Calculated properties

## rhombohedral Cd5MgTe7Zn (R3m), uniaxial [11-20] strain of +2%, laterally clamped
PBEsol results
hole mass (harmonic mean over directions): 0.203 m_e
energy relative to the unstrained cell: 2.277 meV/atom
uniaxial stress, positive in tension: 1.234 GPa

## SiO2 (P6322), -1.6% uniaxial strain along [0001]
TASK results
remark: doubtful
hole mass (harmonic mean over directions): 1.627 m_e

## hexagonal BrCsF2 (P63/mmc)
PBEsol results
remark: doubtful
hole mass (harmonic mean over directions): 3.240 m_e

## tetragonal AsCa2Cs2Sb (P4mm)
PBEsol+D3(BJ)+U+SOC results
remark: doubtful
hole mass (harmonic mean over directions): 1.371 m_e

## C10H8I2N2Pt (C2/c)
HSE06+D3(BJ) results
remark: doubtful
hole mass (harmonic mean over directions): 2.869 m_e

## orthorhombic Cl2F3GeI (Cmce)
rVV10 results
hole mass (harmonic mean over directions): 1.307 m_e

## monoclinic C4H10N12O8 (C2/c), at 3 GPa
rVV10 results
remark: doubtful: the k-points may have missed a band edge, or a crossing of bands
hole mass (harmonic mean over directions): 2.048 m_e

## trigonal Mg2PbSe2SnTe2 (P3m1), -3% biaxial strain parallel to (0001)
PBEsol results
hole mass (harmonic mean over directions): 0.515 m_e
median energy of the optical transitions: 3.585 eV
energy relative to the unstrained cell: 12.32 meV/atom
mean in-plane stress, positive in tension: -2.108 GPa

## C9H6FNO3S (P-1)
PBEsol+D3 results
hole mass (harmonic mean over directions): 3.155 m_e

## trigonal Mg7PbS6Se2 (P3m1)
HSE06 results
remark: doubtful
hole mass (harmonic mean over directions): 5.635 m_e

## tetragonal AgAl2AsSe2 (I-4m2)
MS0 results
hole mass (harmonic mean over directions): 0.421 m_e

## monoclinic CClLaN2 (P21/m), -3.6% biaxial strain parallel to (001), zero out-of-plane strain
vdW-DF results
remark: doubtful
hole mass (harmonic mean over directions): 0.907 m_e

## Cu2ZnGeSe4 (Pmn21)
rSCAN results
remark: doubtful: the gap is so narrow that the bands may be inverted
hole mass (harmonic mean over directions): 0.142 m_e

## triclinic C6H2B2Cl2Se4 (P-1)
LDA results
remark: doubtful
hole mass (harmonic mean over directions): 3.013 m_e

## triclinic CsSe3 (P-1), ε_[001] = +0.8%, uniaxial
r2SCAN results
remark: doubtful
hole mass (harmonic mean over directions): 2.366 m_e

## C16H28CuN2O2 (C2/c)
r2SCAN+D3(BJ) results
remark: doubtful
hole mass (harmonic mean over directions): 6.004 m_e